With rev-vdW-DF2 with spin-orbit coupling, we obtain for an antiparallel bilayer of SnS2 on H-MoTe2 in AbA CbA stacking (sites lettered from the bottom, anions in capitals, strained to a common lattice) (remark: not checked against measurements; rough, as the gap is nearly or fully closed) an absolute K-point VBM position (referenced to the vacuum above) of -5.317 eV, a fraction of the VBM state localized on layer 1 from the bottom of 99 %, a fraction of the VBM state localized on layer 2 from the bottom of 1 %, a conduction band edge at M with respect to the vacuum level above the slab of -5.259 eV, a CBM weight on layer 1 from the bottom of 14 % and a CBM weight on layer 2 from the bottom of 86 %.
Calculations on a bilayer of α-In2Se3 (fourfold side up) on α-In2Se3 (fourfold side down) in AbBcA BcAaB stacking (sites lettered from the bottom, anions in capitals) with optB86b-vdW (remark: not checked against measurements) yield a valence band maximum with respect to the top-surface vacuum level of -5.191 eV and a conduction band edge with respect to the vacuum level above the slab of -4.685 eV.
With rev-vdW-DF2, we obtain for a 5-layer stack of MoS2 in AbA BcB CaC AcA BaB stacking (sites lettered from the bottom, anions in capitals) (remark: not checked against measurements) a valence band maximum with respect to the top-surface vacuum level of -5.493 eV and a conduction band edge with respect to the vacuum level above the slab of -4.555 eV.
Calculations on a parallel bilayer of MoSe2 in AbA BcB stacking (at +2% biaxial strain, sites lettered from the bottom, anions in capitals) with HSE06 on r2SCAN+rVV10 geometries (remark: not checked against measurements) yield a valence band maximum at the Γ point with respect to the top-surface vacuum level of -5.487 eV, a fraction of the VBM state localized on layer 1 from the bottom of 47 %, a fraction of the VBM state localized on layer 2 from the bottom of 53 %, an E_CBM(K) − E_vac (top side) of -4.195 eV, a CBM weight on layer 1 from the bottom of 100 % and a CBM weight on layer 2 from the bottom of 0.00 %.
Calculations on a 4-layer stack of BN in Ab Bc Ca Ac stacking (sites lettered from the bottom, anions in capitals) with DFT (LDA) (remark: not checked against measurements) yield a valence band maximum with respect to the top-surface vacuum level of -5.839 eV and a conduction band edge with respect to the vacuum level above the slab of -1.962 eV.
With HSE06 on r2SCAN+rVV10 geometries, we obtain for monolayer BN on a polar monolayer of α-In2Se3-type In2Te3 (√3×√3 on 1×1 cells, rotated by 30°, the polar layer strained to fit, the polar layer's dipole towards BN, which lies on its fourfold side) (remark: not checked against measurements) a valence band maximum relative to the vacuum above (at 0.29 of the way from Γ to M in the supercell's folded zone) of -4.769 eV, a fraction of the VBM state localized on layer 1 from the bottom of 100 %, a fraction of the VBM state localized on layer 2 from the bottom of 0.00 %, a conduction band minimum at the supercell Γ point relative to the vacuum level above of -3.465 eV, a CBM weight on layer 1 from the bottom of 99 % and a CBM weight on layer 2 from the bottom of 1 %.
With r2SCAN+rVV10, we obtain for monolayer SnS2 on a polar monolayer of α-In2Se3-type Ga2S3 (1×1 on 1×1 cells, the polar layer strained to fit, the polar layer's dipole towards SnS2, which lies on its fourfold side) (remark: not checked against measurements) a valence band maximum at 0.33 of the way from Γ to M relative to the upper vacuum level of -5.771 eV, a fraction of the VBM state localized on layer 1 from the bottom of 100 %, a fraction of the VBM state localized on layer 2 from the bottom of 0.00 %, a conduction band edge at M with respect to the vacuum level above the slab of -5.158 eV, a CBM weight on layer 1 from the bottom of 2 % and a CBM weight on layer 2 from the bottom of 98 %.
With HSE06 on r2SCAN+rVV10 geometries, we obtain for single-layer NbOCl2 with the NbOI2-type structure (at +2% strain along the metal-oxygen chain axis with the other axis held, relaxed from a polar start) (remark: not checked against measurements) a valence band maximum relative to the vacuum above (at 0.75 of the way from X to S) of -6.734 eV and an E_CBM(Y) − E_vac (top side) of -4.684 eV.
Calculations on parallel bilayer GaSe with AbbA BccB stacking (sites lettered from the bottom, anions in capitals) with rev-vdW-DF2 (remark: not checked against measurements) yield a valence band maximum with respect to the top-surface vacuum level of -5.681 eV and a conduction band edge with respect to the vacuum level above the slab of -4.309 eV.
With HSE06 on r2SCAN+rVV10 geometries, we obtain for WSe2 (5 layers, AbA BcB CaC AbA BcB stacking order) (sites lettered from the bottom, anions in capitals) (remark: not checked against measurements) a valence band maximum at the Γ point with respect to the top-surface vacuum level of -5.315 eV, a fraction of the VBM state localized on layer 1 from the bottom of 1 %, a fraction of the VBM state localized on layer 2 from the bottom of 10 %, a fraction of the VBM state localized on layer 3 from the bottom of 31 %, a fraction of the VBM state localized on layer 4 from the bottom of 43 % and a fraction of the VBM state localized on layer 5 from the bottom of 15 %.
With rev-vdW-DF2, we obtain for multilayer WS2 with 5 layers in AbA–BcB–AbA–BcB–AbA registry (sites lettered from the bottom, anions in capitals) (remark: not checked against measurements) a valence band maximum with respect to the top-surface vacuum level of -5.323 eV and a conduction band edge with respect to the vacuum level above the slab of -4.238 eV.
With rev-vdW-DF2 with spin-orbit coupling, we obtain for a stack of MoSe2, MoSe2 and WSe2 (bottom to top) in AbA CaC BcB stacking (sites lettered from the bottom, anions in capitals, strained to a common lattice) (remark: not checked against measurements) an absolute K-point VBM position (referenced to the vacuum above) of -5.090 eV, a fraction of the VBM state localized on layer 1 from the bottom of 0.00 %, a fraction of the VBM state localized on layer 2 from the bottom of 0.00 %, a fraction of the VBM state localized on layer 3 from the bottom of 100 %, a conduction band edge E_c at 0.56 of the Γ–K distance from the zone center, relative to the vacuum level on the upper side of -4.121 eV and a CBM weight on layer 1 from the bottom of 25 %.
Calculations on a monolayer of HfSe2 stacked on an identically oriented ZrSe2 monolayer in the AbC BcA arrangement (sites lettered from the bottom, anions in capitals, strained to a common lattice) with DFT (LDA) (remark: not checked against measurements; rough, as the gap is nearly or fully closed) yield a valence band maximum with respect to the top-surface vacuum level of -5.553 eV and a conduction band edge with respect to the vacuum level above the slab of -5.476 eV.
With optB86b-vdW, we obtain for a bilayer of α-In2Se3-type In2S3 (fourfold side up) on α-In2Se3-type In2S3 (fourfold side down) in AbBcA BcAaB stacking (sites lettered from the bottom, anions in capitals) (remark: not checked against measurements) a valence band maximum with respect to the top-surface vacuum level of -5.582 eV and a conduction band edge with respect to the vacuum level above the slab of -4.667 eV.
Calculations on a 6-layer stack of H-MoTe2 in AbA BcB AbA BcB AbA BcB stacking (sites lettered from the bottom, anions in capitals) with optB86b-vdW (remark: not checked against measurements) yield a valence band maximum with respect to the top-surface vacuum level of -4.982 eV and a conduction band edge with respect to the vacuum level above the slab of -4.153 eV.
Calculations on single-layer SnSe with the SnS-type structure (at -4% biaxial strain, relaxed from a polar start) with HSE06 on r2SCAN+rVV10 geometries (remark: not checked against measurements) yield a valence band maximum relative to the vacuum above (at 0.75 of the way from Γ to X) of -4.481 eV and a conduction band edge E_c at 0.80 of the Γ–Y distance from the zone center, relative to the vacuum level on the upper side of -3.072 eV.
Calculations on two-layer HfS2 with antiparallel alignment and atomic planes ordered AbC AcB from bottom to top (sites lettered from the bottom, anions in capitals) with HSE06 on r2SCAN+rVV10 geometries (remark: not checked against measurements) yield a valence band maximum at the Γ point with respect to the top-surface vacuum level of -6.978 eV, a fraction of the VBM state localized on layer 1 from the bottom of 63 %, a fraction of the VBM state localized on layer 2 from the bottom of 37 %, a conduction band edge at M with respect to the vacuum level above the slab of -4.941 eV, a CBM weight on layer 1 from the bottom of 28 % and a CBM weight on layer 2 from the bottom of 72 %.
Calculations on an antiparallel bilayer of InSe in AbbA BaaB stacking (sites lettered from the bottom, anions in capitals) with optB86b-vdW (remark: not checked against measurements) yield a valence band maximum with respect to the top-surface vacuum level of -5.842 eV and a conduction band edge with respect to the vacuum level above the slab of -4.787 eV.
Calculations on monolayer WSe2 capped with one MoSSe layer (Se-Mo-S, S facing up) in AbA BaB stacking order (sites lettered from the bottom, anions in capitals, strained to a common lattice) with HSE06 on r2SCAN+rVV10 geometries (remark: not checked against measurements) yield an absolute K-point VBM position (referenced to the vacuum above) of -6.238 eV, a fraction of the VBM state localized on layer 1 from the bottom of 96 %, a fraction of the VBM state localized on layer 2 from the bottom of 4 %, an E_CBM(K) − E_vac (top side) of -4.587 eV, a CBM weight on layer 1 from the bottom of 0.00 % and a CBM weight on layer 2 from the bottom of 100 %.
Calculations on a stack of α-In2Se3-type Ga2Se3 (fourfold side down), α-In2Se3-type Ga2Se3 (fourfold side down) and α-In2Se3-type Ga2Se3 (fourfold side up) (bottom to top) in AbBcA BcCaB CbAaC stacking (sites lettered from the bottom, anions in capitals) with HSE06 on r2SCAN+rVV10 geometries (remark: not checked against measurements) yield a valence band maximum at 0.32 of the way from Γ to M relative to the upper vacuum level of -5.246 eV, a fraction of the VBM state localized on layer 1 from the bottom of 0.00 %, a fraction of the VBM state localized on layer 2 from the bottom of 66 %, a fraction of the VBM state localized on layer 3 from the bottom of 34 %, a CBM at Γ vs. vacuum (top surface) of -4.651 eV and a CBM weight on layer 1 from the bottom of 95 %.
Calculations on two-layer PtS2 with antiparallel alignment and atomic planes ordered AbC AcB from bottom to top (at -2% biaxial strain, sites lettered from the bottom, anions in capitals) with rev-vdW-DF2 (remark: not checked against measurements) yield a valence band maximum with respect to the top-surface vacuum level of -5.985 eV and a conduction band edge with respect to the vacuum level above the slab of -4.857 eV.
With rev-vdW-DF2 with spin-orbit coupling, we obtain for a MoS2 monolayer on a polar single-layer α-In2Se3 substrate (√7×√7 on 2×2 cells, rotated by 19°, the polar layer strained to fit, the polar layer's dipole towards MoS2, which lies on its fourfold side) (remark: not checked against measurements) a valence band maximum relative to the vacuum above (at 0.73 of the way from Γ to M in the supercell's folded zone) of -5.551 eV, a fraction of the VBM state localized on layer 1 from the bottom of 100 %, a fraction of the VBM state localized on layer 2 from the bottom of 0.00 %, a conduction band minimum at the supercell Γ point relative to the vacuum level above of -4.787 eV, a CBM weight on layer 1 from the bottom of 89 % and a CBM weight on layer 2 from the bottom of 11 %.
With rev-vdW-DF2, we obtain for a parallel bilayer of PtSe2 on GaSe in AbbA BcA stacking (sites lettered from the bottom, anions in capitals, strained to a common lattice) (remark: not checked against measurements) a valence band maximum with respect to the top-surface vacuum level of -5.662 eV and a conduction band edge with respect to the vacuum level above the slab of -4.567 eV.
Calculations on a stack of MoS2, WS2 and WS2 (bottom to top) in AbA BaB CbC stacking (sites lettered from the bottom, anions in capitals, strained to a common lattice) with r2SCAN+rVV10 (remark: not checked against measurements) yield a valence band maximum at the Γ point with respect to the top-surface vacuum level of -5.386 eV, a fraction of the VBM state localized on layer 1 from the bottom of 15 %, a fraction of the VBM state localized on layer 2 from the bottom of 62 %, a fraction of the VBM state localized on layer 3 from the bottom of 24 %, an E_CBM(K) − E_vac (top side) of -4.305 eV and a CBM weight on layer 1 from the bottom of 100 %.
With DFT-r2SCAN, we obtain for single-layer SnTe with the SnS-type structure (at -2% strain along the zigzag axis with the other axis held, relaxed from a polar start) (remark: not checked against measurements) a valence band maximum with respect to the top-surface vacuum level of -4.078 eV and a conduction band edge with respect to the vacuum level above the slab of -3.337 eV.
With optB86b-vdW, we obtain for an antiparallel bilayer of PtSe2 in AbC AcB stacking (at +2% biaxial strain, sites lettered from the bottom, anions in capitals) (remark: not checked against measurements) a valence band maximum with respect to the top-surface vacuum level of -5.184 eV and a conduction band edge with respect to the vacuum level above the slab of -4.758 eV.
With DFT (LDA), we obtain for a van der Waals homobilayer of SnS2 (twist angle θ = 0°, AbC BcA stacking) (sites lettered from the bottom, anions in capitals) (remark: not checked against measurements) a valence band maximum with respect to the top-surface vacuum level of -6.837 eV and a conduction band edge with respect to the vacuum level above the slab of -5.660 eV.
Calculations on an SnS-type monolayer of GeS (at +2% strain along the zigzag axis with the other axis held, relaxed from a polar start) with r2SCAN+rVV10 (remark: not checked against measurements) yield a valence band maximum at the Γ point with respect to the top-surface vacuum level of -5.340 eV and a conduction band edge E_c at 0.77 of the Γ–Y distance from the zone center, relative to the vacuum level on the upper side of -3.289 eV.
With DFT-r2SCAN, we obtain for an α-In2Se3-type monolayer of Ga2S3 (at +4% biaxial strain, relaxed from a polar start, fourfold metal below and sixfold above) (remark: not checked against measurements; another form is lower than the polar one) a valence band maximum with respect to the top-surface vacuum level of -7.348 eV and a conduction band edge with respect to the vacuum level above the slab of -5.537 eV.
Calculations on ML SnS (SnS structure) (at -4% biaxial strain, relaxed from a polar start) with DFT-r2SCAN (remark: not checked against measurements) yield a valence band maximum with respect to the top-surface vacuum level of -4.754 eV and a conduction band edge with respect to the vacuum level above the slab of -3.170 eV.
Calculations on a bilayer of GaSe-type In2SSe (Se-In-In-S from the bottom) on InSe in AbbA CaaC stacking (sites lettered from the bottom, anions in capitals, strained to a common lattice) with optB86b-vdW (remark: not checked against measurements) yield a valence band maximum with respect to the top-surface vacuum level of -6.090 eV and a conduction band edge with respect to the vacuum level above the slab of -5.011 eV.
With optB86b-vdW, we obtain for a bilayer van der Waals heterostructure of CdBr2 on InSe with parallel AbbA CaB stacking (sites lettered from the bottom, anions in capitals, strained to a common lattice) (remark: not checked against measurements) a valence band maximum with respect to the top-surface vacuum level of -6.054 eV and a conduction band edge with respect to the vacuum level above the slab of -4.555 eV.